Calculated properties

Q: What does r2SCAN+rVV10 give for the reaction [C2H5O]* + MoCl5 → Cl* + [C2H5O]MoCl4 at a full inhibitor layer of ethanol (bound by EtOH + OH* → C2H5O* + H2O; 3.4 per nm²) on amorphous SiO2 with 4.1 OH per nm² (1.45 nm² cell) (remark: one patch of a glass that a learned potential made; the slab has a lower form)?
A: The transition-state Bader charge of the reacting Si atom is 3.27 e, the transition-state Bader charge of the reacting O atom is -1.05 e, the transition-state Bader charge of the reacting Mo atom is 2.21 e and the transition-state Bader charge of the reacting Cl atom is -0.66 e.